HISS predicts that an arsenic-on-sulfur substitution in NbMoSSe3 (space group Pmm2) (1 in 4) has an average DOS within approximately ±0.4 eV of the Fermi level of 0.296 states/eV per atom. r2SCAN-L gives CsCl-type IrAl (remark: doubtful) an average DOS within approximately ±0.4 eV of the Fermi level of 0.320 states/eV per atom. r²SCAN predicts that a neutral vacancy on the zirconium sublattice in Zr2TaNbTe8 (space group P-3m1) (36-atom cell) has an average DOS within approximately ±0.4 eV of the Fermi level of 0.523 states/eV per atom. optB88-vdW predicts that La3Zn2Sn2 (space group Immm) has an average DOS within approximately ±0.4 eV of the Fermi level of 0.874 states/eV per atom. r²SCAN gives a neutral Ta vacancy (site 3 of 3) in Ta3WS7Se (space group Cm) (36-atom cell) an average DOS within approximately ±0.4 eV of the Fermi level of 0.487 states/eV per atom. r²SCAN gives a platinum-on-palladium substitution (site 1 of 4) in MoPd9Ag2 (space group P4/mmm) (1 in 18) an average DOS within approximately ±0.4 eV of the Fermi level of 0.918 states/eV per atom. HSE gives Rh2AgZn3 (space group P4/mmm) an average DOS within approximately ±0.4 eV of the Fermi level of 0.204 states/eV per atom. GGA-PBEsol predicts that a neutral native silicon interstitial in ZrPt2Si2 (space group P4/nmm) (40-atom cell) has an average DOS within approximately ±0.4 eV of the Fermi level of 0.448 states/eV per atom. rVV10 predicts that Hf2VSnSe8 (space group P2/m) (remark: not the ground state) has an average DOS within approximately ±0.4 eV of the Fermi level of 0.447 states/eV per atom, a near-EF spin polarization of 35.12 %, a Hill-averaged shear modulus GH of 18.57 GPa, a modulus of elasticity (Hill average) of 47.80 GPa, a largest single-site spin moment (m_max) of 1.001 μB and a Poisson's ratio (Hill) of 0.287. MS-PBEl predicts that Ta2NbSe3 (space group R32) has an average DOS within approximately ±0.4 eV of the Fermi level of 0.688 states/eV per atom. SOGGA11 gives a neutral Fe-on-Al antisite in FeAl (space group Imma) (36-atom cell) an average DOS within approximately ±0.4 eV of the Fermi level of 0.949 states/eV per atom, a near-EF spin polarization of -10.83 %, a net spin magnetisation per cell of 29.37 μB and a largest single-site spin moment (m_max) of 2.166 μB. HSEsol gives SnMoSe3Te (space group P3m1) an average DOS within approximately ±0.4 eV of the Fermi level of 0.107 states/eV per atom. optB86b-vdW predicts that VWCr2 (space group P4/mmm) has an average DOS within approximately ±0.4 eV of the Fermi level of 0.632 states/eV per atom. r2SCAN+SOC gives a lead-on-tantalum substitution (site 2 of 3) in Ta3Nb3W2C4 (space group P3m1) (1 in 12) an average DOS within approximately ±0.4 eV of the Fermi level of 0.349 states/eV per atom. r2SCAN+SOC gives a neutral Mg-on-Sn antisite (site 2 of 4) in MgLa2Sn9 (space group P4/mmm) (24-atom cell) an average DOS within approximately ±0.4 eV of the Fermi level of 0.489 states/eV per atom. WC gives BaAlGe (space group P63/mmc) an average DOS within approximately ±0.4 eV of the Fermi level of 0.507 states/eV per atom. HSE predicts that TiNbZnSn (space group Pmmm) has an average DOS within approximately ±0.4 eV of the Fermi level of 0.374 states/eV per atom. HISS predicts that a cobalt-on-nickel substitution (site 1 of 2) in FePdNi6 (space group P-6m2) (1 in 18) has an average DOS within approximately ±0.4 eV of the Fermi level of 0.208 states/eV per atom, a near-EF spin polarization of -15.79 %, a net spin magnetisation per cell of 28.34 μB and a largest single-site spin moment (m_max) of 3.392 μB. GGA-PBEsol predicts that a gallium-on-titanium substitution in CaTiSb2 (space group R-3m) (1 in 7) has an average DOS within approximately ±0.4 eV of the Fermi level of 0.468 states/eV per atom. r2SCAN+SOC predicts that a neutral native lanthanum interstitial in La2Ru3RhGe4 (space group P-4m2) (30-atom cell) has an average DOS within approximately ±0.4 eV of the Fermi level of 0.429 states/eV per atom. EV93 gives CaCu6Sb4 (space group P3) an average DOS within approximately ±0.4 eV of the Fermi level of 0.373 states/eV per atom. r²SCAN predicts that a neutral Sr vacancy in SrCuGa6 (space group P4/mmm) (32-atom cell) has an average DOS within approximately ±0.4 eV of the Fermi level of 0.235 states/eV per atom. LDA gives an indium-on-tungsten substitution in WPt2 (space group Immm) (1 in 9) an average DOS within approximately ±0.4 eV of the Fermi level of 0.531 states/eV per atom. r2SCAN+SOC gives an aluminum-on-niobium substitution in L10 NbIr (12.5% Al) an average DOS within approximately ±0.4 eV of the Fermi level of 0.520 states/eV per atom.